Computed values

crystal  case  theory  remark  result
Si-site vacancy in the interface region of SiO2 on a 4H-SiC(11-20) substrate  0.7 Å into the 4H-SiC from interface 2, at a site bonded to 3 C + 1 O  HSE06  one site in one model; the defect moves or rebonds away from this site; includes a wider rearrangement of the stack; its rebonding leaves an atom further out short of a bond; this method missed its lab check  thermodynamic transition level ε(+1/-1) relative to the 4H-SiC valence band maximum 2.31 eV; thermodynamic charge-transition level ε(+1/-1) below the conduction-band minimum of 4H-SiC 0.83 eV; +1/-1 trap level above the valence band edge of amorphous SiO2 4.42 eV; trap depth below the conduction band of amorphous SiO2, +1/-1 transition 3.06 eV; thermodynamic transition level ε(-1/-2) relative to the 4H-SiC valence band maximum 2.66 eV; thermodynamic charge-transition level ε(-1/-2) below the conduction-band minimum of 4H-SiC 0.47 eV
interstitial C near the interface of Al2O3 on 4H-SiC(0001)  1.7 Å into the amorphous Al2O3 from interface 2, the C face, (000-1), of 4H-SiC against Al2O3, bonded to 1 Al + 2 O at charge 0, bonded to 2 Al + 1 O at charge -4  TASK  one site in one model; includes a wider rearrangement of the stack; its rebonding leaves an atom further out short of a bond; involves a charge that breaks a bond of the interface's own; the defect moves or rebonds away from this site; not converged with the cell's size; the same calculation in HSE06 missed its lab check  thermodynamic transition level ε(0/-1) relative to the 4H-SiC valence band maximum 0.35 eV; thermodynamic transition level ε(-1/-2) relative to the 4H-SiC valence band maximum 0.80 eV